When the (10-12) face of molybdenum nitride (MoN2) (space group P-6m2) is calculated with DFT (r2SCAN) (remark: may be polar), the surface energy γ is 2.5 J m-2. When BaNaAsO4 (space group P3m1) is calculated with hybrid DFT (HSE06), the calculated VBM–CBM gap is 5.6 eV. We ran DFT (r2SCAN) on lead scandium osmium oxide (Pb2ScOsO6) (space group C2/m) and found that its mass density is 9.52 g/cm3, its energy above the convex hull of competing phases is 16 meV atom⁻¹ and its crystal binding energy relative to isolated atoms is 5.37 eV/atom. When beryllium palladium bromide (Be2PdBr6) (space group C2/m) is calculated with optB86b-vdW, the calculated Eg (direct) is 1.43 eV. When barium zinc antimonide (Ba2ZnSb2) (space group Ibam) is calculated with HSE06 with spin-orbit coupling, the calculated VBM–CBM gap is 0.6 eV. We ran DFT (r2SCAN) on Nb3TiPS5 (space group P21) and found that its shear modulus is 73 GPa and its elastic modulus is 176 GPa. When Sc3Al5O12 (space group Ia-3d) is calculated with DFT (r2SCAN), the compression modulus is 194 GPa. We ran a fit to the RPA's screening (on r2SCAN's bands) on InVO4 (space group I41/a) and found that its inverse screening length is 1.45 Å⁻¹. We ran DFT (r2SCAN) on intermetallic FeCoAg2 (space group P4/nmm) and found that its calculated VBM–CBM gap is 0.0 eV. We ran DFT (r2SCAN) on lithium vanadium aluminum silicide (Li7VAl7Si8) (space group F-43m) and found that its shear modulus is 46 GPa and its elastic modulus is 113 GPa. When lead manganese zirconium oxide (PbMnZrO5) (space group C2/m) is calculated with r2SCAN+U+rVV10, the E_form is -2.4 eV/atom. We ran DFT (r2SCAN) on Na2AgNiF6 (space group P21/c) and found that its E_form is -2.3 eV/atom.